Computed values

Formula & Symmetry & Theory & Remark & Result \\
\hline
thortveitite-type Sc₂Ge₂O₇ & - & r²SCAN+D3(BJ) & without LO-TO splitting & top optical phonon 1039 cm-1 \\
Al₆NP₄As & P3m1 & r2SCAN meta-GGA & - & energy of formation -0.67 eV/atom \\
CaZn₂GeSi & I4̄m2 & DFT (PBEsol) & without LO-TO splitting & top optical phonon 247 cm-1 \\
Zr₂TiRh₉ & P3̄m1 & PET-OMAD-S (machine-learned potential) & - & shear modulus (Hill average) 111.3 GPa; Young's modulus (Hill average) 285.5 GPa; elastic constant C11 391.1 GPa; elastic constant C12 144.9 GPa; elastic constant C13 122.1 GPa; elastic constant C33 411.1 GPa \\
ZnGaAsO & Pca2₁ & AM05 & - & calculated smallest direct gap 0.412 eV \\
HfV2N3 & P-6m2 & PET-MAD-S 1.6 (machine-learned potential) & - & energy of formation -1.39 eV/atom \\
AgCuAl₂S₄ & I4̄2m & DFT-LDA & - & volume 18.8 Å³/atom \\
Ca₂AgCd & P4/mmm & r2SCAN meta-GGA & - & phonon-limited resistivity at 300 K 12.0 μΩ cm \\
MoZnInF₆ & P312 & DFT-LDA & - & energy of formation -2.20 eV/atom \\
Mg₂HgGe & Fm3̄m & DFT (PBEsol) & without LO-TO splitting & top optical phonon 199 cm-1 \\
LaZrBiO6 & P312 & HLE17 & - & calculated smallest direct gap 2.288 eV \\
Rb2GeF2Cl4 & C2/m & DFT (PBEsol) & - & calculated smallest direct gap 3.032 eV \\
Hg₄Se₃Te & R3m & DFT (PBEsol) & without LO-TO splitting & top optical phonon 172 cm-1 \\
Ca₂FeCo₃Si₂P₂ & C2 & r2SCAN meta-GGA & - & lattice constant a 5.395 Å; lattice constant b 9.797 Å; lattice constant c 5.397 Å; density 5.017 g/cm³; mean distance to the nearest neighbour 2.362 Å; β of the conventional cell 90.02 ° \\
InSc₃Ag₂ & P4/mmm & SevenNet-0 (machine-learned potential) & doubtful: it relaxed to a cell whose proportions differ from the given one's by over 8% & volume 21.3 Å³/atom \\
CaZnP & C2/m & HSE06 hybrid DFT & - & shortest distance from Ca to its first shell of neighbours 2.871 Å; longest distance from Ca to its first shell of neighbours 3.248 Å \\